Computed values

formula; symmetry; system; theory; remark; result; observed
trigonal ordered In0.5Al0.5N; P3m1; -; revPBE; -; computed minimum vertical band gap 0.929 eV; In0.5Al0.5N (alloy, wurtzite, P63mc): optical gap 2.56 eV (film, sputtered on sapphire, degenerate n-type 10^20-10^21 cm-3, Burstein-Moss shifted)
monoclinic ordered PbSe0.5Te0.5; Pm; biaxially strained by +3% in the (010) plane, cell otherwise fixed; GGA-PBE; -; "harmonic average of the effective mass of holes over crystal directions 0.232 m₀; direction-averaged in-plane stress σ_ip (positive for tension) 1.715 GPa"; -
tetragonal SrVSb2; I4/mmm; same cell size and shape as SrVBi2; GGA-PBE; -; total magnetic moment per atom 0.7 Bohr magnetons per atom; -
CoNiAl; I4mm; +1.5% uniaxial strain along [110]; GGA-PBE; -; mean atomic volume 12 Å³/atom; -
rhombohedral ScAl3O6; R3; +3.6% [0001] uniaxial strain; GGA-PBEsol; without LO-TO splitting; top zone-centre optical mode 687 cm⁻¹; -
orthorhombic NiVAs2; Pmn21; +1.6% [100] uniaxial strain; GGA-PBEsol; -; "density of states within about 0.2 eV of the Fermi energy 0.633 states/eV per atom; spin polarization near the Fermi level -33.72 %; largest local magnetic moment (spin contribution) 0.788 μ_B; ΔE vs. the undeformed cell 1.023 meV/atom; uniaxial stress (+ tensile, − compressive) 1.668 GPa"; -
trigonal Sn5Ge2Si5; P3m1; -; PET-OMat-S (machine-learned potential); without LO-TO splitting; top zone-centre optical mode 401 cm⁻¹; -
L12 Ni3Mn; Pm-3m; -; r²SCAN; -; "density of states within about 0.2 eV of the Fermi energy 0.477 states/eV per atom; spin polarization near the Fermi level -33.14 %; largest local magnetic moment (spin contribution) 3.622 μ_B"; ordered moment 3.15 μB (for Mn, atomically ordered alloy, approximate value)
tetragonal Hf2GeSiO8; I-4; -; GGA-PBEsol; -; "lowest ω_opt(Γ) (< 0 if imaginary) 139.5 cm⁻¹; average electronic part of the relative permittivity 4.507; direction-averaged n(0) 2.123; birefringence (n_e − n_o) -0.040"; -
tetragonal TiTaNbN3; I4mm; -; GGA-PBEsol; -; "density 9.927 g/cm^3; average nearest-neighbor distance 2.123 Å; a 3.064 Å; cell parameter along the c axis 12.96 Å; avg. NN distance at the N site (6 neighbors) 2.165 Å"; -
MgCdZn6S8; P-42m; -; PBE+D3(BJ); -; mean atomic volume 21 Å³/atom; -
hexagonal CdSe; -; -2.4% (0001) biaxial strain; GGA-PBE; -; perpendicular strain ε_⊥ along the (0001) normal 2.043 %; -